DFT results

- FeCo₄ (space group P3̄m1, no. 164): BEEF-vdW net magnetization 1.7 μB per atom; vs measured: Fe0.2Co0.8 (alloy): saturation moment per atom = 1.95 μB
- (311) L1₂-ordered Pt₃Ag surface, film 5.9 angstroms in thickness: HSEsol electronic density of states near the Fermi level (within about 0.2 eV) 0.680 states/eV per atom
- Hf6PtSe2 (space group P31m), S substituting for Se, 1 in 12: SevenNet-l3i5 (machine-learned potential) substitution energy E_sub -0.3 eV
- Fe₃Ge (space group Pm3̄m, no. 221), cobalt dopant on an iron site (Co(Fe)), site fraction 1/24: DFT (PBEsol) electronic density of states near the Fermi level (within about 0.4 eV) 0.923 states/eV per atom, spin polarisation in the vicinity of the Fermi level -50.51 %, cell spin magnetic moment 48.59 Bohr magnetons, maximum spin magnetic moment on a single atom 2.188 Bohr magnetons
- Sc₆PTe₃Se₂ (space group C2/m, no. 12): SOGGA electronic density of states near the Fermi level (within about 0.4 eV) 0.478 states/eV per atom
- Cs₅F₄Cl (space group C2/m, no. 12): PET-MAD-S 1.6 (machine-learned potential) compression modulus 20 GPa
- (110) Zr₂ZnIn surface (space group Pmmm, no. 47), film 7.4 angstroms in thickness: r2SCAN meta-GGA surface energy σ 1.5 J m-2
- (110) Mg₄ScZn₅ surface (space group P4/mmm, no. 123), film 6.9 angstroms in thickness: HSE06 hybrid DFT calculated Eg 0.0 eV
- (112̄0) CsErS₂ surface (space group R3̄m, no. 166), film 4.0 angstroms in thickness: r2SCAN meta-GGA VBM depth below vacuum 5.3 eV
- (112̄0) Y₅P₄Sb surface (space group R3̄m, no. 166), film 8.0 angstroms in thickness: r2SCAN meta-GGA electronic density of states near the Fermi level (within about 0.2 eV) 0.114 states/eV per atom
- (110) TiNbC₂ surface (space group P4/mmm, no. 123), film 6.6 angstroms in thickness: r2SCAN meta-GGA surface energy σ 1.6 J m-2
- (100) Ta₂Si surface (space group I4/mcm, no. 140), film 15.3 angstroms in thickness: r2SCAN meta-GGA WF 3.9 eV
- Sc₂MnS₄ (space group I4₁/amd, no. 141), yttrium dopant on a scandium site (Y(Sc)), site fraction 1/8: PBEsol+DMFT (remark: not the ground state) highest long-lived on-site d-electron moment in the paramagnetic (PM) phase 4.707 Bohr magnetons, maximum equal-time d-shell moment 4.739 Bohr magnetons
- (101) Sr₂CaAu₂ surface (space group P4/mbm, no. 127), film 11.8 angstroms in thickness: DFT (PBEsol) calculated Eg 0.0 eV
- (101) Sr₂BiF₂ surface (space group I4/mmm, no. 139), film 3.9 angstroms in thickness: r2SCAN meta-GGA calculated Eg 0.0 eV
- Ca₂SF₂ (space group I4/mmm, no. 139): DFT (PBEsol) (remark: doubtful: it relaxed to a cell whose proportions differ from the given one's by over 8%) GH 22.49 GPa, Young's modulus (Voigt–Reuss–Hill average) 60.84 GPa, stiffness matrix element C11 150.6 GPa, stiffness matrix element C12 26.07 GPa, stiffness matrix element C13 31.53 GPa, stiffness matrix element C33 139.5 GPa
- (101) BaCaPb surface (space group P4/nmm, no. 129), film 13.3 angstroms in thickness: HSE06 hybrid DFT E_vac − E_CBM 3.7 eV
- VSe₅ (space group Cmcm, no. 63), 2D sheet, 1-layer slab: HSE12s maximum spin magnetic moment on a single atom 1.563 Bohr magnetons
- Ti₂Ta₂Co₄Al₅Ni₃ (space group Cm, no. 8): DFT (PBEsol) electronic density of states near the Fermi level (within about 0.4 eV) 0.782 states/eV per atom
- NbMo2 (space group I4/mmm), (001) surface, 14.3 Å film: r2SCAN meta-GGA electronic density of states near the Fermi level (within about 0.2 eV) 1.118 states/eV per atom
- NiAu₂Zn (space group P4/mmm, no. 123), neutral gold-on-zinc antisite defect (Au(Zn)), periodic cell with 32 atoms: HISS electronic density of states near the Fermi level (within about 0.4 eV) 0.228 states/eV per atom
- Ti4TaRu5 (space group P4/mmm), (110) surface, 6.5 Å film: AM05 (remark: doubtful: it includes the strain energy of another functional's geometry) surface energy σ 2.9 J m-2
- B2NP (space group Pmc21): DFT (PBEsol) isotropic aggregate VP 12.76 km s⁻¹, isotropic aggregate VS 8.204 km s⁻¹, elastic-constant Debye temperature TD 1310 K
- (010) Cu₂GeS₃ surface (space group Imm2, no. 44), film 11.0 angstroms in thickness: SG4 electronic density of states near the Fermi level (within about 0.2 eV) 0.076 states/eV per atom